Calculated properties

orthorhombic Ba₅Sc₆O₁₄ (barium scandium oxide) (space group No. 36), point defect Hᵢ / the study of a defect (r²SCAN, against HSE06's band edges) / defect formation energy E_f (E_F at midgap, most favorable chemical potentials): 0.52 eV
tetragonal Cd₂SnSiAs₄ (space group No. 82), point defect Co_Si / the study of a defect (r²SCAN+rVV10, against HSE06's band edges) / defect formation energy E_f (E_F at midgap, most favorable chemical potentials): 1.98 eV / E_form (lowest-energy defect site, midgap E_F, growth conditions favouring the defect): 1.98 eV
monoclinic K₂Nb₃Cl₉ (potassium niobium chloride) (space group No. 12), point defect Hᵢ / the study of a defect (r²SCAN+rVV10, against HSE06's band edges) / defect formation energy E_f (E_F at midgap, most favorable chemical potentials): 0.60 eV
orthorhombic MgP₂ (magnesium phosphide) (space group No. 33), point defect Ta_P / the study of a defect (r²SCAN, against HSE06's band edges) / defect formation energy E_f (E_F at midgap, most favorable chemical potentials): 4.46 eV / E_form (lowest-energy defect site, midgap E_F, growth conditions favouring the defect): 4.46 eV
triclinic Cs₂PbO₂ (cesium lead oxide) (space group No. 2), point defect Au_Pb / the study of a defect (r²SCAN+rVV10, against HSE06's band edges, with one trapped carrier's self-interaction removed) / defect formation energy E_f (E_F at midgap, most favorable chemical potentials): 0.47 eV
tetragonal CdSb₂ (cadmium antimonide) (space group No. 98), point defect Pᵢ / the study of a defect (r²SCAN+rVV10, against HSE06's band edges) / defect formation energy E_f (E_F at midgap, most favorable chemical potentials): 0.94 eV / interstitial formation energy at mid-gap (elemental reference): 0.75 eV
BiSbTe3 (space group R3m), interstitial Co / the study of a defect (r²SCAN+rVV10, against HSE06's band edges) / defect formation energy E_f (E_F at midgap, most favorable chemical potentials): 1.46 eV / interstitial formation energy at mid-gap (elemental reference): 1.12 eV
enargite-type copper selenophosphate, point defect Nᵢ / the study of a defect (r²SCAN, against HSE06's band edges) / defect formation energy E_f (E_F at midgap, most favorable chemical potentials): 3.07 eV / interstitial formation energy at mid-gap (elemental reference): 2.04 eV
cubic In₄GeS₄ (space group No. 205), point defect Ir_Ge / the study of a defect (r²SCAN, against HSE06's band edges, with one trapped carrier's self-interaction removed) / defect formation energy E_f (E_F at midgap, most favorable chemical potentials): 2.83 eV
cubic HgCd₃S₄ (mercury cadmium sulfide) (space group No. 215), point defect P_S / the study of a defect (r²SCAN+rVV10, against HSE06's band edges) / defect formation energy E_f (E_F at midgap, most favorable chemical potentials): 1.88 eV
GaAl3P4 (space group P-43m), Cd on Al's site / the study of a defect (r²SCAN, against HSE06's band edges) / defect formation energy E_f (E_F at midgap, most favorable chemical potentials): 0.63 eV
rhombohedral magnesium zirconium trioxide (space group No. 161), point defect Hᵢ / the study of a defect (r²SCAN, against HSE06's band edges) / defect formation energy E_f (E_F at midgap, most favorable chemical potentials): 0.94 eV
hexagonal silicon diphosphate (space group No. 176), point defect Hᵢ / the study of a defect (r²SCAN, against HSE06's band edges) / defect formation energy E_f (E_F at midgap, most favorable chemical potentials): 2.13 eV
wurtzite-derived zinc titanium nitride, point defect Ga_Ti / the study of a defect (r²SCAN, against HSE06's band edges) / defect formation energy E_f (E_F at midgap, most favorable chemical potentials): 0.68 eV
monoclinic SbS₂ (space group No. 12), point defect Hf_Sb / the study of a defect (r²SCAN+rVV10, against HSE06's band edges) / defect formation energy E_f (E_F at midgap, most favorable chemical potentials): 1.69 eV
tetragonal In₂TeSe₄ (space group No. 87), point defect Ru_Te / the study of a defect (r²SCAN+rVV10, against HSE06's band edges) / defect formation energy E_f (E_F at midgap, most favorable chemical potentials): 2.96 eV